Simulation summary

Q: What does rev-vdW-DF2 give for Mg4 cluster adsorbed on monolayer WSe$_2$ (minimum-energy configuration found, non-reacted with the surface) (remark: the same calculation in r2SCAN+rVV10 missed its lab check)?
A: The cluster binding energy per atom vs. separated adatoms on the surface (positive = bound) is 0.24 eV, the E/atom above the bulk metal is 0.87 eV, the cohesive energy per atom of the adsorbed cluster, including its bonding to the surface, vs. free atoms (positive = bound) is 0.51 eV and the energy cost of dividing into two surface-bound clusters with 2 and 2 atoms is 0.54 eV.

Task: estimate the rev-vdW-DF2 result for Co_4/CH$_3$–Si(111) (one CH$_3$ on each top-layer Si atom) (minimum-energy configuration found, non-reacted with the surface) (remark: the same calculation in r2SCAN+rVV10 missed its lab check; an atom lies within the surface; may include a change of the surface itself; includes the cost of raising sunken adatoms to the surface; rests on an intact structure that is metastable against reacting with the surface; the flat form isn't level).
Answer: cluster binding energy per atom vs. separated adatoms on the surface (positive = bound) -0.05 eV and E_(N−1) + E$_1$ − E$_N$ (adsorbed clusters and isolated adatom) -0.60 eV

Task: estimate the r2SCAN+rVV10 result for a 2-atom Mn cluster on TiN(111) terminated by a complete NH layer at the positions of the next N layer (minimum-energy configuration found, non-reacted with the surface) (remark: this method missed its lab check; an idealized termination).
Answer: cluster binding energy per atom vs. separated adatoms on the surface (positive = bound) 0.08 eV, E_(N−1) + E$_1$ − E$_N$ (adsorbed clusters and isolated adatom) 0.17 eV and cohesive energy per atom of the adsorbed cluster, including its bonding to the surface, vs. free atoms (positive = bound) 2.37 eV

Task: estimate the HSE06+D3(BJ)//r2SCAN+rVV10 result for a 4-atom Ru cluster on α-cristobalite SiO2(101) with 4.9 Si-CH3 per nm² (lowest form found, unreacted with the surface) (remark: the same calculation in r2SCAN+rVV10 missed its lab check; rests on an intact structure that is metastable against reacting with the surface).
Answer: cluster binding energy per atom vs. separated adatoms on the surface (positive = bound) 1.78 eV, cohesive energy per atom of the adsorbed cluster, including its bonding to the surface, vs. free atoms (positive = bound) 2.38 eV and energy cost of dividing into two surface-bound clusters with 2 and 2 atoms 4.01 eV

Task: estimate the rev-vdW-DF2 result for Cu_4 supported on β-Si$_3$N$_4$ (10-10) with 4.5 NH$_2$ per nm² and 4.5 NH per nm² (minimum-energy configuration found, non-reacted with the surface) (remark: the same calculation in r2SCAN+rVV10 missed its lab check; may include a change of the surface itself).
Answer: cluster binding energy per atom vs. separated adatoms on the surface (positive = bound) 1.21 eV, E_(N−1) + E$_1$ − E$_N$ (adsorbed clusters and isolated adatom) 1.81 eV, E/atom above the bulk metal 1.36 eV, cohesive energy per atom of the adsorbed cluster, including its bonding to the surface, vs. free atoms (positive = bound) 2.23 eV and energy cost of dividing into two surface-bound clusters with 2 and 2 atoms 0.84 eV

Task: estimate the PBEsol result for cluster of 3 Ag atoms on Ti(0001) (minimum-energy configuration found, non-reacted with the surface) (remark: the same calculation in r2SCAN+rVV10 missed its lab check; the program warned about an electronic state; the slab's magnetism may be an artefact).
Answer: cluster binding energy per atom vs. separated adatoms on the surface (positive = bound) 0.08 eV, E_(N−1) + E$_1$ − E$_N$ (adsorbed clusters and isolated adatom) 0.15 eV, E/atom above the bulk metal -0.27 eV and cohesive energy per atom of the adsorbed cluster, including its bonding to the surface, vs. free atoms (positive = bound) 3.36 eV

Task: estimate the PBEsol result for a 2-atom Zn cluster on bare α-Al2O3(0001) (lowest form found, unreacted with the surface) (remark: the same calculation in r2SCAN+rVV10 missed its lab check; a much lower form may have been missed).
Answer: cluster binding energy per atom vs. separated adatoms on the surface (positive = bound) 0.22 eV, E_(N−1) + E$_1$ − E$_N$ (adsorbed clusters and isolated adatom) 0.45 eV, E/atom above the bulk metal 1.07 eV and cohesive energy per atom of the adsorbed cluster, including its bonding to the surface, vs. free atoms (positive = bound) 0.51 eV

Q: What does r2SCAN+rVV10 give for a 4-atom Cu cluster on Ru(0001), with a full layer of H in fcc hollows (lowest form found, unreacted with the surface) (remark: this method missed its lab check; rests on an intact structure that is metastable against reacting with the surface)?
A: The cluster binding energy per atom vs. separated adatoms on the surface (positive = bound) is 0.42 eV, the E_(N−1) + E$_1$ − E$_N$ (adsorbed clusters and isolated adatom) is 0.37 eV, the E/atom above the bulk metal is 0.90 eV, the cohesive energy per atom of the adsorbed cluster, including its bonding to the surface, vs. free atoms (positive = bound) is 3.23 eV and the energy cost of dividing into two surface-bound clusters with 2 and 2 atoms is 0.96 eV.

Q: What does rev-vdW-DF2 give for Sb2 cluster adsorbed on clean AlN(10-10) (minimum-energy configuration found, non-reacted with the surface) (remark: the same calculation in r2SCAN+rVV10 missed its lab check)?
A: The cluster binding energy per atom vs. separated adatoms on the surface (positive = bound) is 0.77 eV, the E_(N−1) + E$_1$ − E$_N$ (adsorbed clusters and isolated adatom) is 1.54 eV and the cohesive energy per atom of the adsorbed cluster, including its bonding to the surface, vs. free atoms (positive = bound) is 3.15 eV.

Q: What does PBEsol give for a 6-atom Sb cluster on bare cubic TaN(100), distorted (lowest form found, unreacted with the surface) (remark: the same calculation in r2SCAN+rVV10 missed its lab check; a soft, vacancy-free slab, unlike the real crystal)?
A: The cluster binding energy per atom vs. separated adatoms on the surface (positive = bound) is 0.35 eV, the cohesive energy per atom of the adsorbed cluster, including its bonding to the surface, vs. free atoms (positive = bound) is 3.60 eV, the energy cost of dividing into two surface-bound clusters with 4 and 2 atoms is 0.12 eV and the energy cost of dividing into two surface-bound clusters with 3 and 3 atoms is 0.34 eV.

Task: estimate the RPBE result for Ru3 cluster adsorbed on clean RuO$_2$(110) (minimum-energy configuration found, non-reacted with the surface) (remark: the same calculation in r2SCAN+rVV10 missed its lab check; rests on an intact structure that is metastable against reacting with the surface; the slab's magnetism may be an artefact).
Answer: cluster binding energy per atom vs. separated adatoms on the surface (positive = bound) 0.99 eV, E_(N−1) + E$_1$ − E$_N$ (adsorbed clusters and isolated adatom) 1.67 eV, E/atom above the bulk metal 1.96 eV and cohesive energy per atom of the adsorbed cluster, including its bonding to the surface, vs. free atoms (positive = bound) 4.01 eV

Q: What does RPBE give for cluster of 6 Rh atoms on Cu(111) (minimum-energy configuration found, non-reacted with the surface) (remark: the same calculation in r2SCAN+rVV10 missed its lab check)?
A: The cluster binding energy per atom vs. separated adatoms on the surface (positive = bound) is 0.99 eV, the E/atom above the bulk metal is 1.02 eV, the cohesive energy per atom of the adsorbed cluster, including its bonding to the surface, vs. free atoms (positive = bound) is 3.97 eV, the energy cost of dividing into two surface-bound clusters with 4 and 2 atoms is 1.67 eV and the energy cost of dividing into two surface-bound clusters with 3 and 3 atoms is 1.76 eV.

Q: What does rev-vdW-DF2 give for a cluster of 5 Ru atoms on the bare monoclinic HfO$_2$(-111) surface (minimum-energy configuration found, non-reacted with the surface) (remark: the same calculation in r2SCAN+rVV10 missed its lab check; rests on an intact structure that is metastable against reacting with the surface)?
A: The cluster binding energy per atom vs. separated adatoms on the surface (positive = bound) is 1.76 eV and the E_(N−1) + E$_1$ − E$_N$ (adsorbed clusters and isolated adatom) is 2.90 eV.

Task: estimate the PBEsol result for Ta3 cluster adsorbed on clean TaC(100) (minimum-energy configuration found, non-reacted with the surface) (remark: the same calculation in r2SCAN+rVV10 missed its lab check; rests on an intact structure that is metastable against reacting with the surface).
Answer: cluster binding energy per atom vs. separated adatoms on the surface (positive = bound) 1.32 eV, E_(N−1) + E$_1$ − E$_N$ (adsorbed clusters and isolated adatom) 1.78 eV, E/atom above the bulk metal 1.83 eV and cohesive energy per atom of the adsorbed cluster, including its bonding to the surface, vs. free atoms (positive = bound) 7.10 eV

Q: What does rev-vdW-DF2 give for Pt4/MoS$_2$ monolayer, freestanding, with 1 in 16 top S atoms vacant (minimum-energy configuration found, non-reacted with the surface) (remark: the same calculation in r2SCAN+rVV10 missed its lab check; each separated part has a vacancy of its own)?
A: The cluster binding energy per atom vs. separated adatoms on the surface (positive = bound) is -1.13 eV, the E_(N−1) + E$_1$ − E$_N$ (adsorbed clusters and isolated adatom) is -0.99 eV and the energy cost of dividing into two surface-bound clusters with 2 and 2 atoms is 0.05 eV.

Task: estimate the r2SCAN+rVV10 result for a 3-atom Pt cluster on bare GaAs(110) (lowest form found, including any reaction with the surface) (remark: this method missed its lab check; it reacts with the surface, and a lower structure may well be missing).
Answer: cluster binding energy per atom vs. separated adatoms on the surface (positive = bound) 0.60 eV, E/atom above the bulk metal 0.44 eV and cohesive energy per atom of the adsorbed cluster, including its bonding to the surface, vs. free atoms (positive = bound) 5.67 eV

Q: What does rev-vdW-DF2 give for Pt6 cluster adsorbed on monolayer WS$_2$ (minimum-energy configuration found, non-reacted with the surface) (remark: the same calculation in r2SCAN+rVV10 missed its lab check)?
A: The cluster binding energy per atom vs. separated adatoms on the surface (positive = bound) is 1.24 eV, the E_(N−1) + E$_1$ − E$_N$ (adsorbed clusters and isolated adatom) is 1.84 eV, the E/atom above the bulk metal is 1.87 eV, the energy cost of dividing into two surface-bound clusters with 4 and 2 atoms is 2.66 eV and the energy cost of dividing into two surface-bound clusters with 3 and 3 atoms is 2.91 eV.

Q: What does PBEsol give for In_4 cluster on graphene (minimum-energy configuration found, non-reacted with the surface) (remark: the same calculation in r2SCAN+rVV10 missed its lab check)?
A: The cluster binding energy per atom vs. separated adatoms on the surface (positive = bound) is 0.52 eV, the E_(N−1) + E$_1$ − E$_N$ (adsorbed clusters and isolated adatom) is 1.27 eV, the cohesive energy per atom of the adsorbed cluster, including its bonding to the surface, vs. free atoms (positive = bound) is 1.47 eV and the energy cost of dividing into two surface-bound clusters with 2 and 2 atoms is 1.66 eV.